Simulation summary

Crystal, Space group, Case, Functional, ¹³C hyperfine A-tensor eigenvalue closest to zero [MHz], Principal ¹³C hyperfine coupling constant of intermediate magnitude [MHz], Largest-magnitude principal value of the ¹³C hyperfine tensor [MHz], Core spin-polarisation contribution to the ¹³C Fermi contact term [MHz]
carbon, "Fd-3m, No. 227", "substitutional silicon impurity complexed with a substitutional nitrogen impurity (Si_C–N_C), charge 0, spin 1/2, about Cs symmetry, nucleus: C with 4 C at 1.49 to 1.55 Å, 1.49 Å from the atom with the most spin", DFT-HSE06, -16.7, -18.6, -19.7, 3.29
4H-silicon carbide, -, "calcium-on-silicon substitution (Ca_Si), 4H polytype, charge 0, spin 1, on the quasi-cubic site of Si, about Cs symmetry, nucleus: C with 4 Si at 1.87 to 1.90 Å, 2.78 Å from the atom with the most spin, mean of 2 alike", DFT-HSE06, 6.28, 6.39, 15.0, -2.92